DFT results

| Compound | Case | Theory | Remark | Result |
|---|---|---|---|---|
| the aqueous cleavage of the Si-N bond of Si(NH2)2-NH in the ring Si(NH2)2NH(SiH2NH)2 (a cluster model of silicon nitride) by water | 3 further explicit waters, in pure water, associative path | PBE0-D3(BJ)/SMD//B3LYP-D4 | this method missed its lab check; in ωB97M-V/SMD it lies below a neighboring minimum, so is no barrier from that side | TS3 free energy vs. free reactants (H transfer with Si-N bond rupture, 25 °C) 22.7 kJ/mol |
| aqueous cleavage of the Sn-O bond of Sn(CH3)(OH)2-OSn(OH)2CH3 (a cluster model of a tin-oxo resist) by HO2⁻ (keeping its O-O bond) | 3 further explicit waters, etchant at 1 mol/L, a path on which the metal first binds the new group | r2SCAN-D4/SMD//B3LYP-D4 | this method missed its lab check; no saddle was found, so a constrained structure stands in for it; includes the metal's uptake of water; the metal may hold too few waters; forms with a further bridge, which can be much lower, were left out | TS3 free energy vs. free reactants (Sn-O bond rupture, 25 °C) -20.4 kJ/mol |